Computed values

When a surface Co atom (bonded to 7 Si, and to Sn of the adsorbate; 0.5 Å below the adsorbate-free surface's top heavy atom) beside reacted SnCl4 (split into Cl2Sn (on Co and Si) and 2 × Cl (on Co and Si)) on adsorbate-free CoSi2(111) cut to expose an intact Si-Co-Si sandwich layer (coverage 0.91 per nm²) is calculated with r2SCAN+rVV10 (remark: other products may be lower), the distance from Co to its nearest bonded Si neighbour is 2.18 Å, the longest Co–Si bond length is 2.41 Å and the surface–adsorbate Co–Sn bond length is 2.61 Å.

When SiCl4* dissociation to SiCl3* + Cl* over Si-precovered, Si-terminated tetragonal WSi2(112) (14.5 adatoms/nm²) (1.24 nm² cell) is calculated with optB88-vdW//rev-vdW-DF2 (remark: the same calculation in rev-vdW-DF2 missed its lab check on clean surfaces' barriers; an adsorbed state may be short-lived; the search may have missed a lower arrangement of the layer; the saddle is mainly another motion than the bond's breaking), the intrinsic activation energy of the surface step, from the adsorbed reactant is 0.44 eV.

When the band of the O-H stretch of OH bonded to Ru and Si (one mode per cell) at the reacting site before the step O-Ru(EtCp)* + N2H4 → O-Ru(NHNH2)* + EtCpH (earlier: Ru(EtCp)(dmpd) binds at O-H and loses dmpd as Hdmpd; dmpd = 2,4-dimethylpentadienyl) on (101) surface of α-cristobalite SiO2 with 4.9 Q³ silanols/nm² (1.6 nm² cell) is calculated with rev-vdW-DF2, the average length of the bonds undergoing the stretching vibration is 0.974 Å.

We ran RPBE//rev-vdW-DF2 on the reaction H2O* + Cl* → HCl* + OH* on Mo(110) precovered with 5.3 Cl per nm² (1.12 nm² cell) (remark: the layer rearranges into a higher form than its reference, and a lower one may exist; the saddle has no imaginary mode on a rigid slab) and found that its activation energy E_a (reference: reactants adsorbed separately) is 0.91 eV.

When a C vacancy with added H near the interface of nitrided SiO2 on the polar faces of 4H-SiC (3.8 Å into the 4H-SiC from interface 1, the Si face, (0001), of 4H-SiC against nitrided SiO2) is calculated with r²SCAN (remark: one site in one model; shallow levels aren't counted; the passivant doesn't stay bonded at the defect; the defect moves or rebonds away from this site), the lowest-formation-energy charge state with the Fermi level at the valence band edge of 4H-SiC is 3 e and the stable charge state for E_F at the 4H-SiC conduction band minimum is -1 e.

We ran r²SCAN on Ti on Al's site next to interstitial H in wurtzite AlN (P63mc) (charge -1, Cs symmetry, local vibrational mode: the 3rd highest of 3) and found that its fraction of the mode's kinetic energy localized on the defect's H atom is 0.95 and its vibration angle of the defect's H atom with respect to the c-axis is 10 °.

We ran r2SCAN+rVV10 on the reaction F* + H* → HF(g) (recombinative desorption) at two neighbouring top atoms (Ge-F and Ge-H) on otherwise hydrogen-covered silicon (111) surface (1.15 nm² cell) (remark: a state with two lone dangling bonds may have a lower, spin-polarized form) and found that its zero-point vibrational energy (ZPVE) correction to the reaction energy for forming the separated products is -0.01 eV.

We ran r²SCAN on a Ga atom (bonded to 4 O; 3.64 Å from the defect) at an O vacancy (charge +2; the missing O was bonded to 2 Ga and 1 Zn; nearest metals Zn at 1.5 Å, Ga at 2.1 Å, Ga at 2.9 Å, Zn at 3.1 Å and Ga at 3.3 Å) in amorphous Ga-Zn oxide (Ga:Zn = 1:1) (remark: not checked against measurements; a learned potential made the glass; includes a lasting rearrangement of the glass; without the cell's charged background, about 0.2 eV higher per unit of positive charge; with the core hole its sign may differ) and found that its initial-state Ga 1s core-level shift (CLS) from the mean Ga binding energy in the defect-free film is 0.60 eV and its initial-state ΔBE(Ga 1s) vs. the same atom without the defect is 0.38 eV.

When polar orthorhombic (Pca21) Hf0.5Zr0.5O2 with Lu on 6.25% of the cation sites and compensating vacancies on 1.56% of the O sites ((001) film at 0% biaxial strain, one quasi-random Hf15Zr15Lu2O63 cell, uniform polarization reversal through the tetragonal structure) is calculated with r²SCAN (remark: the same calculation in r2SCAN+rVV10 missed its lab check; real films switch at far lower fields), the intrinsic coercive field from the maximum slope of the switching path, forward is 10.8 MV/cm and the E_c,int from the path's maximum slope, backward direction is 9.8 MV/cm.

We ran RPBE//rev-vdW-DF2 on the reaction Si2Cl6* → SiCl2SiCl3* + Cl* on Co/Si-terminated CoSi(100) precovered with 13.7 Si per nm² (1.17 nm² cell) and found that its energy of the activated complex relative to the reactant in the gas phase is 1.33 eV.

We ran PBEsol on rescaled r2SCAN geometries on the H-O interstitial pair in Ru (elemental ruthenium) (P6_3/mmc, No. 194) (96-site supercell, 4.14 Å apart, sharing no host neighbours, H beside 6 Ru, O beside 4 Ru) (remark: not checked against measurements) and found that its binding energy of the complex (positive if association is favoured) is -0.004 eV.

When an O atom (bonded to 1 Ga and 3 Zn; 2.65 Å from the defect) at an O vacancy (charge +2; the missing O was bonded to 1 Ga and 3 Zn; nearest metals Ga at 1.8 Å, Zn at 2.2 Å, Zn at 2.3 Å, Zn at 2.3 Å and Zn at 3.1 Å) in amorphous gallium zinc oxide with an atomic Ga:Zn ratio of 1:2 is calculated with r²SCAN (remark: not checked against measurements; a learned potential made the glass; without the cell's charged background, about 0.2 eV higher per unit of positive charge; with the core hole its sign may differ), the initial-state O 1s core-level shift (CLS) from the mean O binding energy in the defect-free film is 0.60 eV and the initial-state ΔBE(O 1s) vs. the same atom without the defect is 0.59 eV.

When a vacancy on the zinc sublattice neighboring sulfur substituting for oxygen (VZn–SO) in ZnO (zinc monoxide) (in its lowest form at each charge) is calculated with HSE (remark: not checked against measurements), the (+/0) charge transition level above the VBM is 1.11 eV, the rate of change with pressure of E_T − E_V for the (+1/0) level is -29 meV/GPa and the pressure coefficient of E_C − ε(+1/0) is 45 meV/GPa.

We ran r2SCAN+rVV10 on rescaled r2SCAN geometries on hydrogen at an interstitial site (H_i) in TaSi2 (tantalum disilicide) (P6_222, No. 180) (under 1 bar of H2, if no compound forms) (remark: not checked against measurements) and found that its base-10 logarithm of the solid solubility of hydrogen at 100 °C in atoms per matrix atom is -17.0, its base-10 logarithm of the solid solubility of hydrogen at 400 °C in atoms per matrix atom is -11.0 and its base-10 logarithm of the solid solubility of hydrogen at 800 °C in atoms per matrix atom is -8.3.

When H adatom on Ir(111) precovered with 5.8 N atoms per nm² (1.03 nm² cell) is calculated with RPBE//rev-vdW-DF2 (remark: the same calculation in rev-vdW-DF2 missed its lab check on clean surfaces), the H2(g)-referenced formation energy is -0.30 eV and the adsorption energy difference from the bare surface (positive if weaker) is 0.08 eV.

When (Li, Hf)-codoped GaN in the rocksalt structure (4.17% and 8.33% of cation sites, respectively) (stress-free, one quasi-random Ga42Hf4Li2N48 cell) is calculated with HSE06 on r2SCAN+rVV10 geometries (remark: the same calculation in r2SCAN+rVV10 missed its lab check), the E − E_wz is 726.6 meV per formula unit.

We ran CCSD(T)//ωB97X-D3(BJ) on the gas-phase dissociative electron attachment e⁻ + CoCp(PH3) → Co(PH3) + Cp⁻ (remark: not checked against measurements; some of this molecule's thresholds have a large triples correction; a ground state's spin is unsure) and found that its reaction threshold energy from thermochemistry at 0 K is 2.63 eV.

When the gas-phase conversion of TaBr3Cl2 to TaBr2Cl3 via protonolysis by HCl with release of HBr is calculated with PW6B95-D3(BJ)//ωB97X-D3(BJ) (remark: the same calculation in ωB97M-V missed its lab check on activation energies), the activation enthalpy ΔH‡ at 298 K for the singlet pathway from isolated reactants is 12.4 kJ/mol.

We ran LAK on r2SCAN geometries on an O atom (bonded to 1 In and 2 Ga at 1.84 to 2.26 Å) in amorphous InGaZnO_x (In/Ga/Zn molar ratio 2/3/1) (defect-free, quenched sample 3) (remark: such values missed their lab check; a learned potential made the glass) and found that its oxygen-17 quadrupolar coupling C_Q is 5.88 MHz.

We ran HSE on nitrogen at an interstitial site (N_i) in antimonselite (diantimony triselenide) (remark: a lower state may be missing; this method missed its lab check) and found that its (3+/+) charge transition level above the VBM is 0.33 eV, its (3+/+) charge transition level below the CBM is 1.11 eV, its (+/−) charge transition level above the VBM is 0.44 eV, its (+/−) charge transition level below the CBM is 1.01 eV, its (−/3−) charge transition level above the VBM is 1.08 eV and its (−/3−) charge transition level below the CBM is 0.37 eV.

When interstitial Mo in InAl3As4 (P-43m) (an ordered alloy) is calculated with HSE (remark: a lower state may be missing; less sure for a partly filled d or f shell; this method missed its lab check), the (2+/+) charge transition level above the VBM is 0.47 eV, the (2+/+) charge transition level below the CBM is 1.68 eV, the (+/0) charge transition level above the VBM is 1.08 eV and the (+/0) charge transition level below the CBM is 1.07 eV.

When the decomposition of chemisorbed or physisorbed AlH(CH3)2Cl to surface-bound AlH(CH3)2 and Cl on Al/Ru-terminated RuAl(110) is calculated with harmonic transition-state theory on rev-vdW-DF2 (remark: this method missed its lab check on barriers; the saddle is mainly another motion than the bond's breaking; further bonds break past the saddle), the 200 °C forward rate constant, log10(k/s⁻¹) is 13.0, the 300 °C forward rate constant, log10(k/s⁻¹) is 13.1, the 400 °C forward rate constant, log10(k/s⁻¹) is 13.1 and the base-10 logarithm of the per-site reverse rate constant in s⁻¹ at 300 °C and unit coverages is 8.3.

When aqueous [Cr(C5H7O2)(OH)(H2O)3]⁺ (octahedral, quartet, ligand bound by 2 carbonyl O; ligand, in any protonation state: acetylacetonate) is calculated with B3LYP-D4/C-PCM with 12 explicit outer waters, the average Cr–O_carbonyl distance is 1.960 Å, the d_avg(Cr–OH) is 1.920 Å, the average Cr–O_w bond distance is 2.044 Å, the count of donated hydrogen bonds to outer-sphere water is 7 and the H-bond count with outer waters (solute as acceptor) is 5.

When the recoil ejection of ZrF from the surface of monoclinic ZrO2(-111), initially bare, with O replaced by 2 F at 6.8 per nm² (kick along the outward normal to the group ZrF as a whole with ligands that it shared with its neighbours, which has 4 Zr-O, 3 Zr-F and 1 F-Zr bonds to the surface and whose Zr lies 2.95 Å below the highest atom, 1.33 nm² cell at 0 K) is calculated with r2SCAN molecular dynamics (remark: not checked against measurements; may be off, as the trajectory didn't conserve energy well), the estimated residual outward kinetic energy of ZrF2O after escape, for a recoil energy of 14.21 eV is 1.01 eV.

We ran r2SCAN on HSE06 geometries on hydrogen at an interstitial site neighboring lanthanum substituting for hafnium (H_i–La_Hf) in HfZrO4 (hafnium zirconate) (Pc, No. 7) (polar orthorhombic phase, Hf and Zr in alternate (001) planes, charge +1, spin 1/2, about C1 symmetry, nucleus: Zr with 7 O at 2.01 to 2.35 Å, 2.11 Å from the atom with the most spin) (remark: a lower, rearranged state exists; the isotropic part is numerically unsure by about 3 MHz; the isotropic part lacks core polarization; in a test radical the isotropic part was over 25% off the all-electron value) and found that its ⁹¹Zr isotropic hyperfine coupling constant is 11.7 MHz.

We ran HISS on oxygen at an interstitial site near the junction of monoclinic-phase HfO2(001) and amorphous SiO2 (5.4 Å into the amorphous SiO2 from interface 2, bonded to 2 Si at charge 0, bonded to 2 Si at charge -2) (remark: one site in one model; shallow levels aren't counted; the defect moves or rebonds away from this site) and found that its lowest-energy charge state with the Fermi level at the valence-band maximum of monoclinic HfO2 is 0.00 e and its q_stable (E_F at CBM of m-HfO2) is -2 e.

When C on O's site next to Ca on Ga's site in β-Ga2O3 (C2/m) (charge 0, spin 1/2, on the O site with 3 Ga at a mean 1.91 Å and the Ga site with 6 O at a mean 2.00 Å, about C1 symmetry, nucleus: Ga with 6 O at 1.90 to 2.08 Å, 4.45 Å from the atom with the most spin) is calculated with r2SCAN on HSE06 geometries, the ⁶⁹Ga nuclear quadrupole coupling eQV_zz/h is -11.0 MHz and the N↑ − N↓ in the atom's Voronoi cell is 0.003 electrons.

We ran optB88-vdW//rev-vdW-DF2 on atomic H on IrSi(011), Si termination, axis convention b < a < c, precovered by 8.3 I per nm² (1.57 nm² cell) (remark: the same calculation in rev-vdW-DF2 missed its lab check on clean surfaces) and found that its H2(g)-referenced formation energy is -0.43 eV and its adsorption energy difference from the bare surface (positive if weaker) is -0.14 eV.

When a C atom (bonded to 3 H and N; C-N 1.49 Å; one of 7 alike) of intact adsorbed Sn(NMe2)4 on clean (0001) surface of β-Si3N4 (coverage 0.67 per nm²) is calculated with PBEsol ΔSCF on r2SCAN+rVV10 geometries (remark: its lab check passed, but had no case like this; the surface is metastable, as it has a lower form), the C 1s core-level binding energy (CLBE, from the surface's pre-adsorption vacuum level, aligned to one measured peak) is 291.47 eV.

We ran r2SCAN ΔSCF on r2SCAN+rVV10 geometries on an O atom (in C5HF6O2, which has no bond to the surface; bonded to C; accepting an H bond from N; one of 2 alike) of reacted hexafluoroacetylacetone (enol) (split into C5HF6O2 (with no bond to the surface) and H (on N)) on (3NH2 + NH3)/GaN(0001) with one adsorbate on each top-layer Ga (coverage 0.95 per nm²) (remark: its lab check passed, but had no case like this; the slab has an unscreened polarization field; the slab's own field lowers the top's lines by roughly 0.2 eV against the substrate's; other products may be lower) and found that its O 1s core-level binding energy (CLBE, from the surface's pre-adsorption vacuum level, aligned to one measured peak) is 535.25 eV.

When gaseous Co(NH2)(cod)⁻ (anion of: amido(1,5-cyclooctadiene)cobalt) is calculated with ωB97M-V//ωB97X-D3(BJ) (remark: spin-contaminated), the spin multiplicity of the lowest electronic state is 2.

We ran r2SCAN ΔSCF on r2SCAN+rVV10 geometries on a surface O atom (bonded to 3 La, and to B of the adsorbate; 0.8 Å below the adsorbate-free surface's top heavy atom) beside reacted B2H6 (rearranged) on hydroxylated hexagonal La2O3(0001) surface at a coverage of 10.0 OH nm⁻² (coverage 0.83 per nm²) (remark: its lab check passed, but had no case like this; one of several forms of this termination; the surface is metastable, as it has a lower form; other products may be lower; a little less sure, as it converged slowly) and found that its O 1s core-level binding energy (CLBE, from the surface's pre-adsorption vacuum level, aligned to one measured peak) is 533.83 eV.